Calculated properties

At the r²SCAN level, NaLiZnS2 in P3m1, no. 156 shows a V/N of 18.1 Å³/atom. At the PBEsol level, TaGaP in P4/nmm, no. 129 shows a V/N of 15.5 Å³/atom. At the PET-OMat-S (machine-learned potential) level, In3AlAs4 in R3m, no. 160 shows a V/N of 28.0 Å³/atom. At the HSE06 level, ScAgSn in P-6m2, no. 187 shows an E_form of -0.45 eV per atom. According to r²SCAN, Cu2CaSnSe3S in Cm, no. 8 has an E_form of -0.78 eV per atom. At the MACE-MPA-0 (machine-learned potential) level, Na3ClBr2 in P-3m1, no. 164 (remark: without LO-TO splitting) shows a highest Γ-point phonon frequency of 227 1/cm. At the r²SCAN level, TiNbAl2 in Pmn21 shows a calculated bandgap energy of 0.00 eV. According to r2SCAN+rVV10, PtAlF6 in C2/m (on the lattice of PtInF6) (remark: without LO-TO splitting) has a highest Γ-point phonon frequency of 656 1/cm. At the r2SCAN+D3(BJ) level, Mo3HfS7Te in P3m1, no. 156 (remark: without LO-TO splitting) shows a highest Γ-point phonon frequency of 449 1/cm. According to LDA+SOC, Au2Ga2Se3Te in R3m has a DOS near EF (about ±0.2 eV) of 0.361 states/eV per atom. According to GW (G0W0@HSE06), LiHfNO in Pmmn, no. 59 has a calculated bandgap energy of 3.51 eV. At the LDA level, KAgGa2S4 in I-42m, no. 121 shows an E_form of -0.72 eV per atom.